Calculated properties

1. bare GaN(10-10), C atom (bonded to H and 2 C, and to Ga of the surface) of intact adsorbed hexafluoroacetylacetone (enol), coverage 1.01 per nm²: r2SCAN ΔSCF on r2SCAN+rVV10 geometries (remark: its lab check passed, but had no case like this; at best metastable, as a reacted form is lower) binding energy Eb of the carbon 1s level with respect to the vacuum level of the surface without adsorbates (calibrated to one measured line) 289.63 eV
2. amorphous SiO2 with 4.1 F per nm², C atom (bonded to 2 N, and to Si of the surface) of intact adsorbed 1,3-dimethylimidazol-2-ylidene, coverage 0.69 per nm²: r2SCAN ΔSCF on r2SCAN+rVV10 geometries (remark: its lab check passed, but had no case like this; one small patch, and a learned potential made the glass; the surface is metastable, as it has a lower form) binding energy Eb of the carbon 1s level with respect to the vacuum level of the surface without adsorbates (calibrated to one measured line) 292.26 eV